According to DFT-HSE06, Sn2Ti2SSe7 (space group P3m1) has a theoretical minimum direct energy gap of 0.790 eV.

According to DFT-PBEsol, Pd2AgLi (space group Fm-3m) has a mean atomic volume of 15 Å3/atom.

At the DFT-PBE level, Sr2HfSnO6 (space group C2/m) (at 4 GPa) shows a theoretical minimum direct energy gap of 4.511 eV.

At the DFT-PBEsol level, Ni3Sn2 (space group Pnma) (+1% biaxial strain in the (001) plane) shows an electronic DOS in a window of about ±0.4 eV centered on the Fermi energy of 0.556 states/eV per atom, an E_strain of 2.425 meV atom⁻¹ and an average in-plane stress (tensile positive) of 2.583 GPa.

According to rVV10, ReMoTe4 (space group Pm) (remark: doubtful) has a conventional unit-cell parameter β of 92.43 °.

At the PET-OMat-S (machine-learned potential) level, ZrCoNiSi2 (space group I-4m2) shows a shear modulus (VRH average) of 79.07 GPa, a VRH-averaged elastic modulus E of 204.9 GPa, an elastic constant C11 of 244.8 GPa, an elastic constant C12 of 105.8 GPa, an elastic constant C13 of 137.8 GPa and an elastic constant C33 of 258.1 GPa.

At the DFT-PBE level, a two-dimensional (2D) nanosheet of CuAlPBr (biaxial strain ε_∥ = -0.5%) shows an E_strain of 0.423 meV atom⁻¹ and an average in-plane stress σ_2D (+ tensile, − compressive) of -0.329 N/m.

At the DFT-PBEsol level, CaAu5 (space group P6/mmm) shows a mean atomic volume of 20 Å3/atom.

According to DFT (LDA), TiSi3O8 (space group Immm) has an average electron effective mass of 1.45 m₀.

According to MACE-MPA-0+D3(BJ) (machine-learned potential), Ba2PbSnO6 (space group Fm-3m) (remark: without LO-TO splitting) has a highest Γ-point phonon frequency of 699 cm⁻¹.

According to PET-OMat-S (machine-learned potential), SiC7 (space group P-43m) has a lowest zone-center optical phonon frequency (negative if imaginary) of 519.9 cm⁻¹.

According to DFT-PBEsol, scandium oxyfluoride (space group R-3m) has a ρ_calc of 4.117 g/cm^3, a mean nearest-neighbour (NN) spacing of 2.154 angstrom, a lattice parameter along the a axis of 3.539 angstrom, a lattice constant c of 17.84 angstrom and a ⟨d_NN⟩ (Sc site, 8-fold coordination) of 2.197 angstrom.

At the DFT-r2SCAN level, Li3FeP2O8 (space group P21/m) shows a magnetic moment per atom of 0.0 μ_B/atom.

According to DFT-PBEsol, WMo (space group Amm2) (-1.5% uniaxial strain along [010]) has a maximum distance from W to its first-shell neighbors of 2.721 angstrom and an average lateral strain of 0.416 %.

At the revPBE level, GeCSi6 (space group Pm) shows a theoretical electronic band gap of 0.0 eV.

According to AM05, K2LiFeH6 (space group P4/mmm) has an electronic DOS in a window of about ±0.2 eV centered on the Fermi energy of 0.538 states/eV per atom, an electron spin polarization in an energy window around E_F of -81.03 % and a highest spin moment of any atom of 2.050 Bohr magnetons.

According to DFT-PBE, Pd2Pt2GeSi (space group P-6m2) has a formation energy of -0.3 eV per atom.

At the r²SCAN+D3(BJ) level, a two-dimensional (2D) nanosheet of silicon phosphide shows an electron affinity χ of 3.8 eV.

At the DFT-PBEsol level, GaC2N (space group P2221) shows a formation energy of 0.6 eV per atom.

At the mBJ level, InSbSe3 (space group R3m) ((0001) in-plane biaxial strain of -1.5%) shows a hole conductivity effective mass (directional harmonic mean) of 0.591 m₀.

According to HSE03, wurtzite MgTe (space group P63mc) (-1% biaxial strain in the (11-20) plane) has a theoretical minimum direct energy gap of 3.078 eV. Measurements on unstrained MgTe (β, wurtzite, P63mc) find a band gap of 3.49 eV (direct).

According to PET-MAD-S 1.6 (machine-learned potential), hexagonal gallium phosphide has an elastic constant C44 of 41.60 GPa, a Poisson's ratio (Voigt–Reuss–Hill average) of 0.239, an estimated Vickers hardness (empirical correlation) of 7.613 GPa, a longitudinal wave speed c_L in a polycrystal of 5.963 km/s, a transverse acoustic velocity v_T in polycrystalline form of 3.493 km/s and a Θ_D (elastic) of 423.1 K. When GaP (F-43m) is measured, the Poisson's ratio is 0.31 (single crystal), the Knoop hardness is 9.45 GPa (25 g load, varies by ±1550 MPa with indenter orientation), the longitudinal speed of sound is 6.32 km/s (298 K) and the transverse speed of sound is 3.75 km/s. When GaP (cubic, F-43m) is measured, the Debye temperature is 460 K.

According to MACE-MPA-0 (machine-learned potential), Ta3W2Ru5 (space group P4/mmm) has an elastic constant C44 of 61.35 GPa.

At the DFT-HSE06 level, cubic cesium calcium bromide (at p = 6 GPa) shows a theoretical minimum direct energy gap of 6.020 eV.